Compound, Symmetry, Functional, Result
WGe₂ (tungsten digermanide), I4/mmm, DFT (r2SCAN), density of states within about 0.2 eV of the Fermi level 0.209 states/eV per atom; mean Fermi velocity 4.665 10⁵ m/s
Au6Si, R-3, hybrid DFT (HSE06), density of states within about 0.2 eV of the Fermi level 0.222 states/eV per atom